DFT results

Formula	Space group	Functional	Remark	net spin moment [μB per atom]
orthorhombic GeMoO$_{5}$	Pbcn	r2SCAN+rVV10	-	0.00
monoclinic RuTlO$_{4}$	P2$_{1}$/c	r²SCAN	-	0.00
trigonal InGe	P$\bar{3}$m1	r²SCAN	-	0.00
monoclinic Sn$_{2}$Sc$_{2}$O$_{5}$	C2/c	r2SCAN+rVV10	-	0.00
hexagonal Hf$_{2}$ScO$_{6}$	P$\bar{6}$2m	r²SCAN	-	0.11
orthorhombic PdLa$_{2}$SiO$_{6}$	Pmma	r²SCAN	-	0.00
orthorhombic FeMn$_{3}$Sc$_{2}$	Cmcm	r²SCAN	the magnetic order is undecided	0.58
trigonal TlLiS$_{2}$	P$\bar{3}$m1	r2SCAN+rVV10	-	0.00
rocksalt magnesium sulfide	Fm$\bar{3}$m	r²SCAN	-	0.00
γ-Si3N4	Fd-3m	r²SCAN	-	0.00
tetragonal Sn$_{2}$ZrO$_{4}$	I4/mmm	r²SCAN	-	0.00
tetragonal GaCo$_{4}$Mn$_{2}$	P4mm	r²SCAN	-	1.69
monoclinic SbSe$_{3}$	C2	r2SCAN+rVV10	-	0.00
BaLaSn2N3	C2/m	r²SCAN	-	0.00
orthorhombic AlGe$_{2}$N$_{3}$	Pca2$_{1}$	r²SCAN	-	0.00
orthorhombic strontium phosphide (Sr$_{3}$P$_{2}$)	Pnma	r²SCAN	-	0.00
NbV2Ga	P42/mmc	r²SCAN	-	0.00
tetragonal Sn$_{4}$Pd$_{15}$Y	P4/mmm	r²SCAN	-	0.00
rhombohedral PtPdS$_{2}$	R$\bar{3}$	HSE	-	0.00
Cu2MnHfS4	Pmn21	r2SCAN+rVV10	-	0.00
Ca2Y2O5	I4/mmm	r²SCAN	-	0.00
hexagonal perovskite cesium magnesium chloride	-	r²SCAN	-	0.00
Y2RuO7	P-1	r2SCAN+rVV10	the magnetic order is undecided	0.00
TaV2In	F-43m	r²SCAN	-	0.02
monoclinic AuSbO	P2$_{1}$/c	r2SCAN+rVV10	-	0.00
hexagonal Pd$_{2}$ScB	P6$_{2}$22	r²SCAN	-	0.00
monoclinic TiSc$_{2}$Sb$_{2}$S$_{8}$	C2/m	HSE06+D3	-	0.00
monoclinic strontium triarsenide (SrAs$_{3}$)	C2/m	r²SCAN	-	0.00
monoclinic BaBeC$_{2}$O$_{6}$	C2	HSE	-	0.00
hexagonal PtLaPO	P6$_{3}$/mmc	r2SCAN+rVV10	-	0.00
Zr2IrSn	P21/c	r²SCAN	-	0.00
tetragonal Al$_{3}$FeMnSi	P4$_{2}$/mnm	r²SCAN	-	0.00